Formula	Symmetry	Case	Functional	Remark	Vertical optical emission energy, conduction band to defect, charge 0 before capture [eV]	Vertical photoionization energy for electron emission from charge state -1 [eV]	Vertical PL energy, valence band hole captured by the defect at q = -1 [eV]	Vertical photoionisation energy for hole release from charge state 0 [eV]
4H-silicon carbide	P63mc, #186	P_C-Mg_Si, on the quasi-cubic site of C and the quasi-cubic site of Si, net spin 1 μB at charge 0 and 0 μB at charge -1	DD-r2SCAN	such values missed their lab check	2.04	2.86	0.64	1.47